Simulation summary

When N2 adsorbed on Ge(100)-(2×1), with one OH and one H on each dimer, and every OH on the same side of the row (coverage 0.78 per nm², intact) is calculated with rev-vdW-DF2//r2SCAN+rVV10 (remark: not checked against measurements), the adsorption energy (negative if bound) is -0.14 eV.

When MoCl5 adsorbed on GaN(0001), with OH on three in four of the top Ga atoms and H2O on the rest (coverage 0.95 per nm², intact) is calculated with r2SCAN+rVV10 (remark: not checked against measurements; the slab has an unscreened polarization field; the surface is metastable, as it has a lower form; at best metastable, as a reacted form is lower in r2SCAN+rVV10; a bond of the surface opens), the adsorption energy (negative if bound) is -1.80 eV.

When HBr adsorbed on fluorinated α-Al2O3(1-102), with 8.2 terminal F and 8.2 bridging F per nm² (coverage 0.82 per nm², intact) is calculated with r2SCAN+rVV10 (remark: not checked against measurements; the surface is metastable, as it has a lower form), the adsorption energy (negative if bound) is -0.24 eV.

We ran ωB97M-V//r2SCAN+rVV10 on Ru(EtCp)2 adsorbed on amorphous HfO2 with 6.7 F per nm² (0.84 intact molecules per nm²) (remark: not checked against measurements; one small patch, and a learned potential made the glass; the surface is metastable, as it has a lower form) and found that its adsorption energy (negative if bound) is -1.53 eV.

We ran RPBE-D3//r2SCAN+rVV10 on BF3 on the bare (111) surface of bixbyite In2O3 (0.56 intact molecules per nm²) (remark: not checked against measurements) and found that its adsorption energy (negative if bound) is -1.37 eV.

When Al(CH3)Cl2 on the Al-terminated (100) surface of NiAl is calculated with rev-vdW-DF2 (remark: this method missed its lab check), the adsorption energy E_ads (negative = bound) is -2.57 eV and the ΔE_form (ref. Al(s), CH4(g), HCl(g), H2(g)) is -4.11 eV.

When adsorbed MoF6 on Mo(321) with preadsorbed CH3 at 5.4 per nm² (surface cell area 1.11 nm²) is calculated with optB88-vdW//rev-vdW-DF2 (remark: the same calculation in rev-vdW-DF2 missed its lab check on clean surfaces; it may split as it lands), the adsorption energy E_ads (negative = bound) is -3.60 eV.

When acetylacetone (enol) adsorbed on Si(111), with one F on each top Si atom (0.87 intact molecules per nm²) is calculated with rev-vdW-DF2//r2SCAN+rVV10 (remark: not checked against measurements; an idealized termination), the adsorption energy (negative if bound) is -0.29 eV.

When Ru(dmpd)2 adsorbed on Ru(10-15) precovered with 5.9 CO per nm² (1.69 nm² cell, dmpd: 2,4-dimethylpentadienyl) is calculated with rev-vdW-DF2 (remark: this method missed its lab check on clean surfaces), the adsorption energy E_ads (negative = bound) is -3.54 eV.

We ran ωB97M-V//r2SCAN+rVV10 on aniline adsorbed on fluorinated hexagonal La2O3(0001), with 15.0 F per nm² (0.83 intact molecules per nm²) (remark: not checked against measurements; one of several forms of this termination; the surface is metastable, as it has a lower form) and found that its adsorption energy (negative if bound) is -1.27 eV.

When atomic I adsorbed on Si-terminated Mo3Si(110) precovered with 3.7 PF3 per nm² (1.35 nm² cell) is calculated with r2SCAN+rVV10//rev-vdW-DF2 (remark: the same calculation in rev-vdW-DF2 missed its lab check on clean surfaces), the adsorption energy E_ads (negative = bound) is -2.39 eV and the change in adsorption energy relative to the clean surface (positive = weaker binding) is 0.17 eV.

When SiMeCl3 adsorbed on bare monoclinic ZrO2(-111) (0.75 intact molecules per nm²) is calculated with ωB97M-V//r2SCAN+rVV10 (remark: not checked against measurements; at best metastable, as a reacted form is lower in r2SCAN+rVV10), the adsorption energy (negative if bound) is -1.60 eV.

When Mo(CO)6 at the H-terminated 4H-SiC(0001) surface, one H atom per topmost Si (1.02 intact molecules per nm²) is calculated with r2SCAN+rVV10 (remark: not checked against measurements), the adsorption energy (negative if bound) is -0.29 eV.

When dicobalt hexacarbonyl tert-butylacetylene adsorbed on bare TiN(111), ending in Ti (coverage 0.68 per nm², intact) is calculated with rev-vdW-DF2 (remark: the same calculation in r2SCAN+rVV10 missed its lab check; partly dissociated, with a bond stretched by over 18%; at best metastable, as a reacted form is lower in r2SCAN+rVV10), the adsorption energy (negative if bound) is -13.00 eV.

When a Si2Cl6 adsorbate on Si-terminated TaSi2(10-12) bearing 5.2 I atoms nm⁻² (surface cell area 1.53 nm²) is calculated with rev-vdW-DF2 (remark: this method missed its lab check on clean surfaces), the adsorption energy E_ads (negative = bound) is -0.57 eV and the change in adsorption energy relative to the clean surface (positive = weaker binding) is -0.05 eV.

When AlClI2 on the Al/Co-terminated (110) surface of CoAl at an initial Cl coverage of 6.6 atoms nm⁻² (surface cell area 0.91 nm²) is calculated with RPBE//rev-vdW-DF2 (remark: the same calculation in rev-vdW-DF2 missed its lab check on clean surfaces; the layer rearranges into a higher form than its reference, and a lower one may exist), the adsorption energy E_ads (negative = bound) is 0.74 eV.